Calculated properties

Crystal & Space group & System & Method & Remark & E$_{form}$ [eV] & observed \\
\hline
zinc-blende ZnSe & - & neutral interstitial Li atom, supercell size: 32 atoms, chemical potential limit: Zn-rich & PBE+D3(BJ) & doubtful: it includes the strain energy of another functional's geometry & 0.6 & - \\
tetragonal NiCuAl$_{2}$ & P4/mmm, tetragonal & neutral vacant Al site, 32-site supercell, all Δμ = 0 relative to the elemental phases & MACE-MPA-0 (machine-learned potential) & - & 1.4 & - \\
PbGeCSi & R3m & neutral C vacancy, 28-atom cell, from the pure elements & r²SCAN & doubtful: it includes the strain energy of another functional's geometry & -0.8 & - \\
monoclinic InAl$_{3}$N$_{4}$ & Cm, monoclinic & neutral vacant N site (site 3 of 4), 32-site supercell, all Δμ = 0 relative to the elemental phases & PBEsol & - & 2.9 & - \\
NaZnAs & P4/nmm & neutral Zn vacancy, 24-atom cell, from the pure elements & PBE & doubtful: it includes the strain energy of another functional's geometry & 1.0 & - \\
MgZnO2 & P3m1 & neutral Li interstitial, 32-atom cell, from the pure elements & PBE & - & 0.3 & - \\
SnSiO4 & Cmmm & neutral O interstitial, 24-atom cell, from the pure elements & LDA & doubtful: it includes the strain energy of another functional's geometry & 1.3 & - \\
hexagonal RbNiCl$_{3}$ & P6$_{3}$/mmc, hexagonal & neutral vacant Cl site, 30-site supercell, all Δμ = 0 relative to the elemental phases & PBE & - & 1.8 & - \\
trigonal HfSTe & P3m1, trigonal & neutral vacant Te site (site 1 of 4), 36-site supercell, all Δμ = 0 relative to the elemental phases & MACE-MPA-0 (machine-learned potential) & doubtful: it includes the strain energy of another functional's geometry & 2.0 & - \\
LiCdPtSn & F-43m & neutral Sn-on-Pt antisite, 32-atom cell, from the pure elements & MACE-MPA-0 (machine-learned potential) & - & 2.3 & - \\
trigonal Sc$_{2}$InN$_{3}$ & P$\bar{3}$m1, trigonal & neutral vacant Sc site (site 1 of 2), 36-site supercell, all Δμ = 0 relative to the elemental phases & PET-OMat-S (machine-learned potential) & - & 8.7 & - \\
rhombohedral HfTa$_{3}$C$_{4}$ & R$\bar{3}$m, rhombohedral & neutral C interstitial, (111) biaxial strain ε = +3%, 32-atom cell, relative to the pure elements & MACE-MPA-0 (machine-learned potential) & - & 3.8 & - \\
WMo3S7Se & P3m1 & neutral S vacancy (site 2 of 7), 48-atom cell, from the pure elements & optB88-vdW & doubtful: it includes the strain energy of another functional's geometry & 3.4 & - \\
GeSb$_{2}$Se$_{4}$ & - & neutral vacant Se site (site 3 of 4) in a sheet, 28-site supercell, all Δμ = 0 relative to the elemental phases & rev-vdW-DF2 & - & 1.7 & - \\
Nb2CN & P-3m1 & neutral C vacancy, under +2% of biaxial strain in the (0001) plane, 36-atom cell, from the pure elements & PBEsol & - & 1.4 & - \\
cubic spinel CdIn$_{2}$O$_{4}$ & - & neutral vacant Cd site, 28-site supercell, all Δμ = 0 relative to the elemental phases & PBE & doubtful: it includes the strain energy of another functional's geometry & 5.6 & - \\
Mo2S3Se & Pm & neutral Se vacancy, 36-atom cell, from the pure elements & r2SCAN+D3(BJ)-ATM & - & 2.7 & - \\
GeSb2Te4 & - & neutral Ge vacancy in a sheet, 28-atom cell, from the pure elements & LDA & doubtful: it includes the strain energy of another functional's geometry & 1.6 & - \\
MnS & I-4m2 & neutral C interstitial, under +2% of biaxial strain in the (001) plane, 32-atom cell, Mn-rich & PBE & - & 3.8 & - \\
tetragonal Si$_{2}$CGe & P$\bar{4}$m2, tetragonal & neutral Si antisite on the C site, 32-site supercell, all Δμ = 0 relative to the elemental phases & revPBE+D3(BJ) & doubtful: it includes the strain energy of another functional's geometry & -0.7 & - \\
orthorhombic Pb$_{3}$ZrTi$_{2}$O$_{9}$ & Pmm2, orthorhombic & neutral vacant O site (site 5 of 6), 30-site supercell, all Δμ = 0 relative to the elemental phases & r²SCAN & - & 5.7 & - \\
rhombohedral Li$_{2}$TaNbO$_{6}$ & R3, rhombohedral & neutral interstitial H atom, 40-site supercell, all Δμ = 0 relative to the elemental phases & PBEsol & - & 0.9 & - \\
BiCu & P63/mmc & neutral Cu-on-Bi antisite, 32-atom cell, Bi-rich & PBE & doubtful & 0.6 & - \\
Sc2InGaO6 & P-3m1 & neutral O vacancy (next to 3 Ga and 1 Sc), 30-atom cell, from the pure elements & PBE & doubtful: it includes the strain energy of another functional's geometry & 4.0 & - \\
orthorhombic Ga$_{4}$AlP$_{5}$ & Imm2, orthorhombic & neutral Al antisite on the P site (next to 4 Ga), 30-site supercell, all Δμ = 0 relative to the elemental phases & PET-OMat-S (machine-learned potential) & - & 2.9 & - \\
monoclinic W$_{5}$Mo$_{2}$C$_{7}$ & Cm, monoclinic & neutral interstitial H atom, 42-site supercell, all Δμ = 0 relative to the elemental phases & SevenNet-0 (machine-learned potential) & - & 1.7 & - \\
VCo2Al & Fm-3m & neutral V vacancy, 32-atom cell, from the pure elements & PET-OMat-S (machine-learned potential) & - & 2.3 & - \\
hexagonal H$_{4}$NF & P6$_{3}$mc, hexagonal & neutral vacant F site, 36-site supercell, all Δμ = 0 relative to the elemental phases & r²SCAN & - & 6.1 & - \\
trigonal TiOsP & P31m, trigonal & neutral vacant Ti site, 27-site supercell, all Δμ = 0 relative to the elemental phases & SCAN & doubtful: it includes the strain energy of another functional's geometry & 1.8 & - \\
trigonal SnGeO$_{4}$ & P$\bar{3}$m1, trigonal & neutral interstitial H atom, 24-site supercell, all Δμ = 0 relative to the elemental phases & rVV10 & - & -0.2 & - \\
simple cubic Ge & - & neutral lattice vacancy, 32-site supercell, all Δμ = 0 relative to the elemental phases & GFN1-xTB (tight binding) & - & -0.1 & Ge (Fd-3m): vacancy formation energy 2.01 eV \\
BiSb3Te6 & Cm & neutral Sb vacancy (site 2 of 3), 30-atom cell, from the pure elements & r2SCAN+D4 & doubtful: it includes the strain energy of another functional's geometry & 2.0 & - \\